DFT results

We ran r²SCAN on HfO2 covered by W3Si (remark: a learned potential made the glass) and found that its work function of the parted electrode is 4.282 eV and its unrelaxed work of separation is 2.066 J/m².